Calculated properties

Task: estimate the LDA result for CdI2-type iron diiodide (-1.5% equibiaxial strain in (0001)).
Answer: net spin moment 0.00 Bohr magnetons per atom

Q: What does MACE-MPA-0+D3(BJ) (machine-learned potential) give for Sn2ZrTiO6 in Pmm2?
A: The heat of formation is -2.54 eV atom⁻¹.

Task: estimate the EAM (force field) result for CoAg in Cmmm (remark: without LO-TO splitting).
Answer: highest phonon wavenumber at q = 0 (without LO–TO splitting) 248 cm⁻¹

Q: What does GGA-PBE give for HgZn$_{4}$S$_{5}$ in R3m?
A: The calculated smallest direct gap is 0.844 eV.

Task: estimate the rev-vdW-DF2 result for WMoTe$_{4}$ in P-6m2 (at 3 GPa).
Answer: V/N 23.9 A^3/atom

Q: What does GGA-PBE give for WHf$_{2}$SiO$_{8}$ in P3m1 (at 8 GPa)?
A: The electronic density of states near the Fermi level (within about 0.4 eV) is 0.357 states/eV per atom.

Q: What does PBE0@PBE give for Al$_{2}$GaInSe$_{6}$ in Pm, monoclinic?
A: The calculated E$_{g}$ is 2.48 eV.

Task: estimate the r²SCAN result for matlockite-type SrFBr in P4/nmm.
Answer: conduction-band effective mass 0.52 m₀

Q: What does r²SCAN give for CuAl$_{3}$ in Cmmm?
A: The V/N is 14.6 A^3/atom.

Q: What does GGA-PBE give for Li$_{2}$TaNbO$_{6}$ in Amm2?
A: The direction-averaged hole mass m$_{h}$ (harmonic mean) is 3.222 m₀.

Task: estimate the GGA-PBE result for In5AlAs6 in P-4m2 (remark: doubtful: it includes the strain energy of another functional's geometry).
Answer: heat of formation -0.27 eV atom⁻¹

Q: What does GGA-PBE give for MgCdSe$_{2}$ in Amm2 (remark: doubtful: it includes the strain energy of another functional's geometry)?
A: The E − E(I-42d ordering) is -1.300 meV/atom.

Q: What does GGA-PBE give for InScN2 in P3m1?
A: The calculated E$_{g}$ is 0.85 eV.

Task: estimate the GGA-PBEsol result for a two-dimensional crystal of BiAs$_{3}$Se$_{3}$Te$_{3}$ (using the BiSb$_{3}$Se$_{3}$Te$_{3}$ cell parameters) (remark: doubtful: the gap is so narrow that the bands may be inverted).
Answer: direction-averaged hole mass m$_{h}$ (harmonic mean) 0.540 m₀

Task: estimate the bond-order (force field) result for Cd$_{2}$SeTe in P3m1.
Answer: V/N 30.7 A^3/atom

Q: What does revPBE give for CsCuF$_{2}$ in R-3m (remark: doubtful)?
A: The direction-averaged hole mass m$_{h}$ (harmonic mean) is 5.774 m₀.